With DFT (r2SCAN), we obtain for vacancy-mediated migration of Ni in orthorhombic MoN (Pnma) (on Mo's site, paired with a vacancy of Mo, axes b < c < a) (remark: this method missed its lab check; the perfect host can distort, which makes this less sure) a Q at fixed vacancy concentration of 2.12 eV. Calculations on vacancy-mediated migration of Co in cubic TiN (Fm-3m) (on Ti's site, paired with a vacancy of Ti) with PBEsol on r2SCAN geometries (remark: the same calculation in r2SCAN missed its lab check) yield a Q at fixed vacancy concentration of 3.07 eV. With RPBE on r2SCAN geometries, we obtain for vacancy-mediated migration of Mn in cubic HfN (Fm-3m) (on N's site, paired with a vacancy of N) (remark: the same calculation in r2SCAN missed its lab check) a Q at fixed vacancy concentration of 2.06 eV. Calculations on vacancy-mediated migration of Ga in cubic NiAl (Pm-3m) (on Al's site, paired with a vacancy of Al) with RPBE on r2SCAN geometries (remark: the same calculation in r2SCAN missed its lab check; an upper bound) yield a Q at fixed vacancy concentration of 1.64 eV. With optB86b-vdW on r2SCAN geometries, we obtain for migration of the Si(Ti)–Vac(Ti) pair in tetragonal Ti2CN (I4_1/amd) (an ordered alloy) (remark: the same calculation in r2SCAN missed its lab check) a Q at fixed vacancy concentration of 3.74 eV. With RPBE on r2SCAN geometries, we obtain for Au migration by the vacancy mechanism in CuAl2 (I4/mcm) (on Al's site, paired with a vacancy of Al) (remark: the same calculation in r2SCAN missed its lab check; an upper bound) a Q at fixed vacancy concentration of 0.26 eV. With DFT (r2SCAN), we obtain for vacancy-mediated migration of Al in hexagonal ZrB2 (P6/mmm) (on Zr's site, paired with a vacancy of Zr) (remark: this method missed its lab check; may not be converged with the cell's size) a Q at fixed vacancy concentration of 4.85 eV. With optB86b-vdW on r2SCAN geometries, we obtain for vacancy-mediated migration of Pt in hexagonal TaSi2 (P6_222) (on Ta's site, paired with a vacancy of Ta) (remark: the same calculation in r2SCAN missed its lab check; an upper bound) a Q at fixed vacancy concentration of 5.16 eV. With RPBE on r2SCAN geometries, we obtain for Ta migration by the vacancy mechanism in Ti5Si3 (P63/mcm) (on Ti's site, paired with a vacancy of Ti) (remark: the same calculation in r2SCAN missed its lab check) a Q at fixed vacancy concentration of 2.85 eV. Calculations on vacancy-mediated migration of Si in cubic TaC (Fm-3m) (on C's site, paired with a vacancy of C) with DFT (r2SCAN) (remark: this method missed its lab check) yield a Q at fixed vacancy concentration of 3.16 eV. With RPBE on r2SCAN geometries, we obtain for vacancy-mediated migration of Mo in trigonal W2C (P-31m) (on W's site, paired with a vacancy of W) (remark: the same calculation in r2SCAN missed its lab check) a Q at fixed vacancy concentration of 2.72 eV. With RPBE on r2SCAN geometries, we obtain for vacancy-mediated migration of Ru in trigonal Ta2N (P-31m) (on Ta's site, paired with a vacancy of Ta) (remark: the same calculation in r2SCAN missed its lab check) a Q at fixed vacancy concentration of 2.69 eV.